Computed values

With r2SCAN+U+rVV10, we obtain for Cl10 Cs3 N1 W2 (#139) an electron density of states mass of 2.4 m_e, an effective density of conduction states at 300 K of 9.1e+19 per cm³, a distance to the next conduction band of its spin of 0.07 eV, a hole density of states mass of 16 m_e, an effective density of valence states at 300 K of 1.7e+21 per cm³ and a distance to the next valence band of its spin of 0.00 eV.
With r2SCAN+rVV10, we obtain for Rb2As3 (Fmmm) an electron density of states mass of 1.3 m_e, an effective density of conduction states at 300 K of 3.6e+19 per cm³, a distance to the next conduction band of 0.13 eV, a hole mass of 0.64 m_e, a hole density of states mass of 0.67 m_e and an effective density of valence states at 300 K of 1.4e+19 per cm³.
Calculations on Al4(PO4)3(OH)3 (C2/c) with r2SCAN yield an electron density of states mass of 0.48 m_e, an effective density of conduction states at 300 K of 8.2e+18 per cm³, a distance to the next conduction band of 1.89 eV, a hole mass of 6.5 m_e, a hole density of states mass of 11 m_e and an effective density of valence states at 300 K of 9.4e+20 per cm³.
Calculations on zircon-type ZrSiO4 with r2SCAN yield an electron density of states mass of 11 m_e, an effective density of conduction states at 300 K of 9.2e+20 per cm³, a distance to the next conduction band of 0.00 eV, a hole mass of 2.4 m_e, a hole density of states mass of 3.5 m_e and an effective density of valence states at 300 K of 1.7e+20 per cm³.
Calculations on Cd1 Cl6 Rb1 Tl1 (#149) with r2SCAN+rVV10 yield an electron density of states mass of 1.0 m_e, an effective density of conduction states at 300 K of 2.6e+19 per cm³, a distance to the next conduction band of 2.46 eV, a hole mass of 10 m_e, a hole density of states mass of 20 m_e and an effective density of valence states at 300 K of 2.3e+21 per cm³.
With r2SCAN+rVV10, we obtain for C21H14O2S (#4) an electron density of states mass of 13 m_e, an effective density of conduction states at 300 K of 1.1e+21 per cm³, a distance to the next conduction band of 0.00 eV, a hole mass of 10 m_e, a hole density of states mass of 6.6 m_e and an effective density of valence states at 300 K of 4.2e+20 per cm³.
With r2SCAN+rVV10, we obtain for Ag1 Br1 Cl2 Sr1 (#11) an electron density of states mass of 0.48 m_e, an effective density of conduction states at 300 K of 8.4e+18 per cm³, a distance to the next conduction band of 1.11 eV, a hole mass of 4.3 m_e, a hole density of states mass of 11 m_e and an effective density of valence states at 300 K of 9.7e+20 per cm³.
Calculations on Cs1 S2 Se1 Sn1 (#2) with r2SCAN+rVV10 yield an electron density of states mass of 0.93 m_e, an effective density of conduction states at 300 K of 2.2e+19 per cm³, a distance to the next conduction band of 0.56 eV, a hole mass of 2.6 m_e, a hole density of states mass of 3.0 m_e and an effective density of valence states at 300 K of 1.3e+20 per cm³.
Calculations on Cl6 Cs3 Cu2 K1 (#164) with r2SCAN+rVV10 yield an electron density of states mass of 0.56 m_e, an effective density of conduction states at 300 K of 1.1e+19 per cm³, a distance to the next conduction band of 1.50 eV, a hole mass of 14 m_e, a hole density of states mass of 23 m_e and an effective density of valence states at 300 K of 2.8e+21 per cm³.
Calculations on C11H12O4 (#9) with r2SCAN+rVV10 yield an electron density of states mass of 8.6 m_e, an effective density of conduction states at 300 K of 6.3e+20 per cm³, a distance to the next conduction band of 0.01 eV, a hole mass of 18 m_e, a hole density of states mass of 9.3 m_e and an effective density of valence states at 300 K of 7.1e+20 per cm³.
With r2SCAN+rVV10, we obtain for Er2 K2 Np1 Se6 (#12) an electron density of states mass of 7.1 m_e, an effective density of conduction states at 300 K of 4.7e+20 per cm³, a distance to the next conduction band of its spin of 0.00 eV, a hole mass of 5.1 m_e, a hole density of states mass of 8.2 m_e and an effective density of valence states at 300 K of 5.9e+20 per cm³.
Calculations on Li1 S2 (#14) with r2SCAN yield an electron density of states mass of 1.0 m_e, an effective density of conduction states at 300 K of 2.7e+19 per cm³, a distance to the next conduction band of 0.07 eV, a hole mass of 1.5 m_e, a hole density of states mass of 2.0 m_e and an effective density of valence states at 300 K of 7.2e+19 per cm³.